First-principles data

rhombohedral bismuth (+1.5% uniaxial strain along [11-20], other dimensions held) was studied in DFT-PBEsol, where its computed band gap equals 0.00 eV. In experiments on unstrained Bi (R-3m), the smallest direct gap is 0.01 eV (0 K, L-point gap of a semimetal, indirect band overlap).

InSbH6 (space group Fm-3m) was studied in DFT-HSE06 (remark: doubtful: it includes the strain energy of another functional's geometry), where its formation energy equals 0.42 eV/atom.

Sr3SiN3 (space group R-3) was studied in DFT-r2SCAN (remark: doubtful: the gap is so narrow that the bands may be inverted), where its electron effective mass equals 1.49 m_e.

Within DFT-r2SCAN, elpasolite Cs2KVF6 is found to have a density of states within about 0.2 eV of the Fermi level of 0.830 states/eV per atom and a spin polarisation near the Fermi level of 100 %.